Relaxed structures from a DFT study of Nb on Co's site at the prismatic ⟨a⟩ edge dislocation in Co (P63/mmc)

They can include metastable forms and reference structures, such as a clean host or a free molecule. Learned potentials proposed many of the starting structures, and made any amorphous part.

The defect in the dipole's cell (Co647Nb, net moment 1068 μB), relaxed in RPBE with the first 414 atoms held:
648
Lattice="34.2018 0 0 1.196 26.1624 0 0 0 8.156" pbc="T T T"
Co 23.13 1.136 0.001
Co 25.724 1.114 0.001
Co 20.522 1.218 0.001
Co 28.325 1.156 0.001
Co 30.947 1.248 0.001
Co 17.907 1.325 0.001
Co 15.282 1.448 0.001
Co 33.582 1.363 0.001
Co 2.027 1.491 0.001
Co 4.681 1.609 0.001
Co 12.645 1.569 0.001
Co 7.336 1.68 0.001
Co 10.004 1.654 0.001
Co 21.863 3.33 0.001
Co 24.433 3.286 0.001
Co 27.003 3.29 0.001
Co 29.584 3.343 0.001
Co 19.279 3.416 0.001
Co 32.184 3.433 0.001
Co 0.604 3.548 0.001
Co 16.681 3.523 0.001
Co 14.055 3.643 0.001
Co 3.256 3.677 0.001
Co 5.948 3.788 0.001
Co 8.689 3.794 0.001
Co 11.393 3.764 0.001
Co 20.625 5.539 0.001
Co 23.17 5.476 0.001
Co 25.712 5.454 0
Co 28.258 5.478 0
Co 30.814 5.542 0
Co 18.069 5.632 0.001
Co 33.387 5.639 0
Co 15.489 5.74 0.001
Co 1.791 5.756 0
Co 4.462 5.893 0
Co 12.86 5.859 0.001
Co 7.307 5.96 0.001
Co 10.089 5.976 0.001
Co 16.964 7.889 0.001
Co 34.456 7.896 0.001
Co 14.511 8.026 0.001
Co 2.693 8.055 0.001
Co 12.108 8.194 0.001
Co 5.075 8.252 0.001
Co 7.418 8.374 0.002
Co 9.756 8.363 0.001
Co 1.332 10.203 0.001
Co 15.864 10.191 0.001
Co 13.442 10.341 0.001
Co 3.75 10.373 0.001
Co 6.172 10.517 0.001
Co 11.025 10.488 0.001
Co 8.597 10.565 0.001
Co 2.466 12.515 0.001
Co 14.72 12.501 0.001
Co 4.905 12.645 0.001
Co 12.286 12.629 0.001
Co 7.365 12.718 0.001
Co 9.833 12.71 0.001
Co 3.648 14.791 0.001
Co 13.531 14.785 0.001
Co 6.114 14.875 0.001
Co 8.594 14.902 0.001
Co 11.071 14.87 0.001
Co 2.369 16.935 0.001
Co 14.794 16.94 0.001
Co 4.845 17.024 0.001
Co 12.322 17.026 0.001
Co 7.337 17.072 0.001
Co 9.833 17.072 0.001
Co 1.031 19.062 0.001
Co 16.109 19.079 0.001
Co 3.535 19.158 0.001
Co 6.054 19.223 0.001
Co 8.577 19.248 0.001
Co 11.097 19.229 0.001
Co 13.61 19.169 0.001
Co 2.163 21.256 0.001
Co 4.732 21.344 0.001
Co 14.95 21.284 0.001
Co 7.291 21.399 0.001
Co 9.845 21.406 0.001
Co 12.396 21.365 0.001
Co 18.925 23.246 0.001
Co 32.335 23.191 0.001
Co 34.966 23.315 0.001
Co 3.377 23.429 0.001
Co 16.319 23.366 0.001
Co 5.975 23.517 0.001
Co 11.141 23.542 0.001
Co 13.726 23.47 0.001
Co 8.561 23.56 0.001
Co 30.901 25.236 0.001
Co 20.338 25.301 0.001
Co 17.711 25.425 0.001
Co 33.546 25.354 0.001
Co 1.986 25.481 0.001
Co 15.089 25.548 0.001
Co 4.62 25.599 0.001
Co 12.473 25.646 0.001
Co 7.243 25.683 0.001
Co 9.857 25.705 0.001
Co 21.805 0.52 2.04
Co 24.421 0.459 2.04
Co 27.035 0.479 2.04
Co 19.189 0.621 2.04
Co 29.657 0.562 2.04
Co 16.566 0.744 2.04
Co 32.291 0.679 2.04
Co 0.731 0.806 2.04
Co 3.376 0.924 2.04
Co 13.939 0.867 2.04
Co 6.025 1.021 2.04
Co 8.662 1.047 2.04
Co 11.309 0.97 2.04
Co 23.138 2.623 2.04
Co 25.718 2.604 2.04
Co 28.304 2.644 2.04
Co 20.552 2.698 2.04
Co 30.901 2.732 2.04
Co 17.96 2.802 2.04
Co 33.513 2.845 2.04
Co 15.352 2.922 2.04
Co 1.942 2.969 2.04
Co 12.724 3.042 2.04
Co 4.597 3.087 2.04
Co 10.064 3.137 2.04
Co 7.308 3.195 2.04
Co 21.884 4.802 2.04
Co 24.435 4.759 2.039
Co 26.988 4.764 2.04
Co 29.547 4.817 2.04
Co 19.329 4.884 2.04
Co 32.116 4.905 2.04
Co 0.498 5.011 2.04
Co 16.766 4.986 2.04
Co 3.113 5.12 2.04
Co 14.178 5.092 2.04
Co 5.794 5.2 2.04
Co 8.76 5.176 2.04
Co 11.54 5.184 2.04
Co 18.172 7.089 2.04
Co 33.251 7.098 2.04
Co 1.523 7.213 2.04
Co 15.695 7.195 2.04
Co 3.937 7.349 2.04
Co 13.263 7.314 2.04
Co 10.896 7.438 2.04
Co 6.281 7.463 2.041
Co 8.582 7.479 2.041
Co 17.037 9.339 2.04
Co 34.367 9.346 2.04
Co 2.593 9.495 2.04
Co 14.605 9.47 2.04
Co 12.192 9.616 2.04
Co 5.001 9.655 2.04
Co 9.791 9.741 2.04
Co 7.399 9.761 2.041
Co 1.31 11.644 2.04
Co 15.879 11.634 2.04
Co 3.734 11.798 2.04
Co 13.454 11.774 2.04
Co 6.161 11.919 2.04
Co 11.028 11.897 2.04
Co 8.596 11.958 2.04
Co 14.705 13.942 2.04
Co 2.472 13.952 2.04
Co 4.911 14.076 2.04
Co 7.362 14.142 2.04
Co 9.819 14.136 2.04
Co 12.267 14.062 2.04
Co 3.635 16.233 2.04
Co 13.528 16.227 2.04
Co 6.105 16.314 2.04
Co 8.584 16.34 2.04
Co 11.061 16.309 2.04
Co 2.308 18.386 2.04
Co 14.834 18.39 2.04
Co 4.811 18.475 2.04
Co 7.321 18.523 2.04
Co 9.83 18.522 2.04
Co 12.336 18.475 2.04
Co 16.21 20.536 2.04
Co 35.093 20.521 2.04
Co 3.465 20.619 2.04
Co 13.654 20.628 2.04
Co 6.022 20.685 2.04
Co 8.568 20.71 2.04
Co 11.11 20.689 2.04
Co 17.597 22.646 2.04
Co 33.674 22.612 2.04
Co 2.094 22.727 2.04
Co 4.695 22.818 2.04
Co 12.416 22.836 2.04
Co 14.999 22.752 2.04
Co 7.276 22.873 2.04
Co 9.846 22.879 2.04
Co 18.995 24.721 2.04
Co 32.25 24.669 2.04
Co 16.37 24.843 2.04
Co 34.897 24.797 2.04
Co 3.33 24.912 2.04
Co 5.953 25.005 2.04
Co 8.555 25.049 2.04
Co 11.148 25.03 2.04
Co 13.756 24.95 2.04
Co 23.13 1.136 4.079
Co 25.724 1.114 4.079
Co 20.522 1.218 4.079
Co 28.325 1.156 4.079
Co 30.947 1.248 4.079
Co 17.907 1.325 4.079
Co 15.282 1.448 4.079
Co 33.582 1.363 4.079
Co 2.027 1.491 4.079
Co 4.681 1.609 4.079
Co 12.645 1.569 4.079
Co 7.336 1.68 4.079
Co 10.004 1.654 4.079
Co 21.863 3.33 4.079
Co 24.433 3.286 4.079
Co 27.003 3.29 4.079
Co 29.584 3.343 4.079
Co 19.279 3.416 4.079
Co 32.184 3.433 4.079
Co 0.604 3.548 4.078
Co 16.681 3.523 4.079
Co 14.055 3.643 4.079
Co 3.256 3.677 4.079
Co 5.948 3.788 4.079
Co 8.689 3.794 4.079
Co 11.393 3.764 4.079
Co 20.625 5.539 4.079
Co 23.17 5.476 4.079
Co 25.712 5.454 4.078
Co 28.258 5.478 4.078
Co 30.814 5.542 4.078
Co 18.069 5.632 4.079
Co 33.387 5.639 4.078
Co 15.489 5.74 4.079
Co 1.791 5.756 4.078
Co 4.462 5.893 4.078
Co 12.86 5.859 4.079
Co 7.307 5.96 4.079
Co 10.089 5.976 4.079
Co 16.964 7.889 4.079
Co 34.456 7.897 4.079
Co 14.511 8.026 4.079
Co 2.693 8.055 4.079
Co 12.108 8.194 4.079
Co 5.075 8.252 4.079
Co 7.418 8.374 4.08
Co 9.756 8.363 4.079
Co 1.332 10.203 4.079
Co 15.864 10.191 4.079
Co 13.442 10.341 4.079
Co 3.75 10.373 4.079
Co 6.172 10.517 4.079
Co 11.025 10.488 4.079
Co 8.597 10.565 4.079
Co 2.466 12.515 4.079
Co 14.72 12.501 4.079
Co 4.905 12.645 4.079
Co 12.286 12.629 4.079
Co 7.365 12.718 4.079
Co 9.833 12.71 4.079
Co 3.648 14.791 4.079
Co 13.531 14.785 4.079
Co 6.114 14.875 4.079
Co 8.594 14.902 4.079
Co 11.071 14.87 4.079
Co 2.369 16.935 4.079
Co 14.794 16.94 4.079
Co 4.845 17.024 4.079
Co 12.322 17.026 4.079
Co 7.337 17.072 4.079
Co 9.833 17.072 4.079
Co 1.031 19.062 4.079
Co 16.109 19.079 4.079
Co 3.535 19.158 4.079
Co 6.054 19.223 4.079
Co 8.577 19.248 4.079
Co 11.097 19.229 4.079
Co 13.61 19.169 4.079
Co 2.163 21.256 4.079
Co 4.732 21.344 4.079
Co 14.95 21.284 4.079
Co 7.291 21.399 4.079
Co 9.845 21.406 4.079
Co 12.396 21.365 4.079
Co 18.925 23.246 4.079
Co 32.335 23.191 4.079
Co 34.966 23.315 4.079
Co 3.377 23.429 4.079
Co 16.319 23.366 4.079
Co 5.975 23.517 4.079
Co 11.141 23.542 4.079
Co 13.726 23.47 4.079
Co 8.561 23.56 4.079
Co 30.901 25.236 4.079
Co 20.338 25.301 4.079
Co 17.711 25.425 4.079
Co 33.546 25.354 4.079
Co 1.986 25.481 4.079
Co 15.089 25.548 4.079
Co 4.62 25.599 4.079
Co 12.473 25.646 4.079
Co 7.243 25.683 4.079
Co 9.857 25.705 4.079
Co 21.805 0.52 6.118
Co 24.421 0.459 6.118
Co 27.035 0.479 6.118
Co 19.189 0.621 6.118
Co 29.657 0.562 6.118
Co 16.566 0.744 6.118
Co 32.291 0.679 6.118
Co 0.731 0.806 6.118
Co 3.376 0.924 6.118
Co 13.939 0.867 6.118
Co 6.025 1.021 6.118
Co 8.662 1.047 6.118
Co 11.309 0.97 6.118
Co 23.138 2.623 6.118
Co 25.718 2.604 6.118
Co 28.304 2.644 6.118
Co 20.552 2.698 6.118
Co 30.901 2.732 6.118
Co 17.96 2.802 6.118
Co 33.513 2.845 6.118
Co 15.352 2.922 6.118
Co 1.942 2.969 6.118
Co 12.724 3.042 6.118
Co 4.597 3.087 6.118
Co 10.064 3.137 6.118
Co 7.308 3.195 6.118
Co 21.884 4.802 6.118
Co 24.435 4.759 6.117
Co 26.988 4.764 6.118
Co 29.547 4.817 6.118
Co 19.329 4.884 6.118
Co 32.116 4.905 6.118
Co 0.498 5.011 6.118
Co 16.766 4.986 6.118
Co 3.113 5.12 6.118
Co 14.178 5.092 6.118
Co 5.794 5.2 6.118
Co 8.76 5.176 6.118
Co 11.54 5.184 6.118
Co 18.172 7.089 6.118
Co 33.251 7.098 6.118
Co 1.523 7.213 6.118
Co 15.695 7.195 6.118
Co 3.937 7.349 6.118
Co 13.263 7.314 6.118
Co 10.896 7.438 6.118
Co 6.281 7.463 6.119
Co 8.582 7.479 6.119
Co 17.037 9.339 6.118
Co 34.367 9.346 6.118
Co 2.593 9.495 6.118
Co 14.605 9.47 6.118
Co 12.192 9.616 6.118
Co 5.001 9.655 6.118
Co 9.791 9.741 6.118
Co 7.399 9.761 6.119
Co 1.31 11.644 6.118
Co 15.879 11.634 6.118
Co 3.734 11.798 6.118
Co 13.454 11.774 6.118
Co 6.161 11.919 6.118
Co 11.028 11.897 6.118
Co 8.596 11.958 6.118
Co 14.705 13.942 6.118
Co 2.472 13.952 6.118
Co 4.911 14.076 6.118
Co 7.362 14.142 6.118
Co 9.819 14.136 6.118
Co 12.267 14.062 6.118
Co 3.635 16.233 6.118
Co 13.528 16.227 6.118
Co 6.105 16.314 6.118
Co 8.584 16.34 6.118
Co 11.061 16.309 6.118
Co 2.308 18.386 6.118
Co 14.834 18.39 6.118
Co 4.811 18.475 6.118
Co 7.321 18.523 6.118
Co 9.83 18.522 6.118
Co 12.336 18.475 6.118
Co 16.21 20.536 6.118
Co 35.093 20.521 6.118
Co 3.465 20.619 6.118
Co 13.654 20.628 6.118
Co 6.022 20.685 6.118
Co 8.568 20.71 6.118
Co 11.11 20.689 6.118
Co 17.597 22.646 6.118
Co 33.674 22.612 6.118
Co 2.094 22.727 6.118
Co 4.695 22.818 6.118
Co 12.416 22.836 6.118
Co 14.999 22.752 6.118
Co 7.276 22.873 6.118
Co 9.846 22.879 6.118
Co 18.995 24.721 6.118
Co 32.25 24.669 6.118
Co 16.37 24.843 6.118
Co 34.897 24.797 6.118
Co 3.33 24.912 6.118
Co 5.953 25.005 6.118
Co 8.555 25.049 6.118
Co 11.148 25.03 6.118
Co 13.756 24.95 6.118
Co 24.449 7.635 0
Co 26.961 7.633 0
Co 21.943 7.687 0
Co 29.473 7.681 0
Co 19.447 7.779 0.001
Co 31.974 7.773 0
Co 23.218 9.845 0
Co 28.18 9.834 0
Co 20.755 9.943 0.001
Co 30.647 9.926 0.001
Co 33.101 10.049 0.001
Co 18.301 10.057 0
Co 22.02 12.111 -0.001
Co 19.58 12.229 0.001
Co 31.81 12.204 0.001
Co 17.148 12.363 0.001
Co 34.24 12.357 0.001
Co 23.276 14.286 0.021
Co 28.107 14.25 0.02
Co 18.406 14.535 0.001
Co 32.974 14.512 0.001
Co 1.203 14.664 0.001
Co 15.974 14.667 0.001
Co 19.669 16.703 -0.001
Co 31.705 16.663 -0.001
Co 17.242 16.83 0
Co 34.125 16.813 0
Co 25.718 18.674 0.046
Co 32.769 18.948 -0.001
Co 18.583 18.975 0
Co 22.715 21 0.001
Co 28.489 20.98 0
Co 31.165 21.042 0.001
Co 20.092 21.079 0.001
Co 17.51 21.184 0.001
Co 33.782 21.151 0.001
Co 24.202 23.036 0.001
Co 26.954 22.957 0.002
Co 21.543 23.136 0
Co 29.683 23.08 0
Co 25.615 25.117 0.001
Co 28.248 25.138 0.001
Co 22.965 25.2 0.001
Co 23.181 6.932 2.04
Co 25.703 6.91 2.039
Co 28.228 6.935 2.039
Co 20.668 6.995 2.04
Co 30.748 7 2.039
Co 21.953 9.13 2.039
Co 24.445 9.079 2.039
Co 26.946 9.078 2.039
Co 29.444 9.125 2.039
Co 19.486 9.227 2.04
Co 31.916 9.222 2.04
Co 25.688 11.235 2.039
Co 23.201 11.27 2.039
Co 28.179 11.26 2.039
Co 20.748 11.38 2.04
Co 30.64 11.362 2.039
Co 18.308 11.501 2.04
Co 33.084 11.49 2.04
Co 24.421 13.382 2.039
Co 26.949 13.371 2.039
Co 21.985 13.537 2.04
Co 29.393 13.506 2.039
Co 31.828 13.638 2.04
Co 19.557 13.667 2.04
Co 17.133 13.806 2.04
Co 34.25 13.797 2.04
Nb 25.687 15.582 2.039
Co 23.194 15.704 2.039
Co 28.181 15.655 2.039
Co 20.812 15.834 2.04
Co 30.57 15.781 2.039
Co 18.406 15.98 2.04
Co 32.969 15.953 2.04
Co 1.19 16.108 2.04
Co 15.976 16.112 2.04
Co 24.509 17.872 2.039
Co 26.915 17.854 2.039
Co 29.247 17.9 2.039
Co 22.161 17.987 2.039
Co 19.761 18.148 2.04
Co 31.614 18.102 2.04
Co 17.314 18.28 2.04
Co 34.038 18.262 2.04
Co 24.156 20.237 2.04
Co 21.405 20.316 2.039
Co 26.948 20.259 2.038
Co 29.806 20.266 2.04
Co 18.784 20.431 2.04
Co 32.487 20.405 2.04
Co 22.866 22.423 2.04
Co 25.571 22.382 2.04
Co 28.332 22.388 2.04
Co 20.216 22.529 2.04
Co 31.021 22.483 2.04
Co 24.268 24.521 2.04
Co 26.939 24.485 2.04
Co 21.626 24.606 2.04
Co 29.598 24.557 2.04
Co 25.718 18.674 4.032
Co 24.449 7.635 4.079
Co 26.961 7.633 4.079
Co 21.943 7.687 4.079
Co 29.473 7.681 4.079
Co 19.447 7.779 4.079
Co 31.974 7.773 4.079
Co 23.218 9.845 4.079
Co 25.698 9.809 4.08
Co 28.18 9.834 4.079
Co 20.755 9.943 4.079
Co 30.647 9.926 4.079
Co 33.101 10.049 4.079
Co 18.301 10.057 4.079
Co 24.461 12.005 4.081
Co 26.924 11.995 4.08
Co 22.02 12.111 4.08
Co 29.369 12.084 4.08
Co 19.58 12.229 4.078
Co 31.81 12.204 4.078
Co 17.148 12.363 4.079
Co 34.24 12.357 4.079
Co 25.691 14.152 4.141
Co 23.276 14.286 4.057
Co 28.107 14.251 4.058
Co 20.836 14.4 4.08
Co 30.548 14.358 4.08
Co 18.406 14.535 4.079
Co 32.974 14.512 4.079
Co 1.203 14.664 4.079
Co 15.974 14.667 4.079
Co 26.917 16.431 4.134
Co 24.47 16.465 4.134
Co 29.304 16.505 4.079
Co 22.078 16.566 4.08
Co 19.669 16.703 4.08
Co 31.705 16.663 4.08
Co 17.242 16.83 4.08
Co 34.125 16.813 4.08
Co 28.027 18.721 4.084
Co 23.39 18.759 4.083
Co 30.365 18.809 4.08
Co 21.016 18.859 4.081
Co 32.769 18.949 4.08
Co 18.583 18.975 4.08
Co 22.715 21 4.078
Co 25.472 20.978 4.086
Co 28.49 20.979 4.079
Co 31.166 21.042 4.079
Co 20.092 21.079 4.079
Co 17.51 21.184 4.079
Co 33.782 21.151 4.079
Co 24.202 23.036 4.079
Co 26.955 22.956 4.078
Co 21.543 23.136 4.08
Co 29.683 23.08 4.08
Co 25.615 25.117 4.079
Co 28.248 25.138 4.079
Co 22.965 25.2 4.079
Co 23.182 6.934 6.118
Co 25.703 6.913 6.117
Co 28.228 6.937 6.117
Co 20.669 6.996 6.118
Co 30.747 7.001 6.117
Co 21.956 9.136 6.117
Co 24.446 9.087 6.117
Co 26.945 9.085 6.117
Co 29.441 9.131 6.118
Co 19.488 9.229 6.118
Co 31.914 9.224 6.118
Co 23.206 11.287 6.117
Co 25.688 11.257 6.117
Co 28.174 11.275 6.117
Co 20.752 11.384 6.118
Co 30.637 11.366 6.118
Co 18.31 11.502 6.118
Co 33.082 11.491 6.118
Co 24.43 13.443 6.117
Co 26.94 13.428 6.117
Co 21.998 13.543 6.118
Co 29.38 13.512 6.117
Co 31.821 13.64 6.118
Co 19.564 13.669 6.118
Co 17.136 13.807 6.118
Co 34.247 13.798 6.118
Co 25.689 15.607 6.117
Co 28.13 15.635 6.117
Co 23.248 15.68 6.117
Co 20.836 15.832 6.118
Co 30.547 15.78 6.117
Co 18.416 15.979 6.118
Co 32.96 15.953 6.118
Co 1.186 16.107 6.118
Co 15.98 16.112 6.118
Co 26.872 17.824 6.117
Co 24.549 17.851 6.117
Co 29.222 17.894 6.117
Co 22.184 17.978 6.117
Co 19.773 18.146 6.117
Co 31.6 18.1 6.118
Co 17.317 18.28 6.118
Co 34.033 18.262 6.118
Co 24.145 20.219 6.118
Co 26.957 20.23 6.117
Co 21.409 20.31 6.118
Co 29.805 20.259 6.118
Co 18.786 20.429 6.118
Co 32.485 20.404 6.118
Co 22.868 22.419 6.118
Co 25.574 22.378 6.118
Co 28.328 22.382 6.118
Co 20.217 22.527 6.118
Co 31.019 22.481 6.118
Co 24.269 24.518 6.118
Co 26.939 24.483 6.118
Co 21.627 24.605 6.118
Co 29.597 24.555 6.118
Co 25.69 14.152 8.093
Co 26.917 16.432 8.1
Co 24.47 16.464 8.1
Co 28.027 18.721 8.149
Co 25.473 20.978 8.15
Co 25.698 9.809 8.154
Co 24.461 12.005 8.153
Co 26.924 11.995 8.154
Co 29.369 12.084 8.155
Co 20.836 14.399 8.155
Co 30.548 14.358 8.155
Co 29.304 16.505 8.155
Co 22.078 16.565 8.155
Co 23.39 18.758 8.151
Co 30.365 18.809 8.155
Co 21.016 18.858 8.155
